Computed values

amorphous InGaZnO4 cooled from the melt at 270 K/ps, O atom (bonded to 3 Zn; 3.12 Å from the defect) at interstitial H (charge +1; as a hydroxyl; nearest metals Zn at 2.4 Å, Zn at 2.6 Å, In at 2.7 Å, Ga at 3.0 Å and In at 3.0 Å); r2SCAN meta-GGA (remark: not checked against measurements; a learned potential made the glass; includes a lasting rearrangement of the glass; without the cell's charged background, about 0.2 eV higher per unit of positive charge; with the core hole its sign may differ); initial-state O 1s binding-energy shift (relative to its element's mean in the defect-free film): -0.41 eV; initial-state O 1s binding-energy shift (relative to the same atom without the defect): 0.10 eV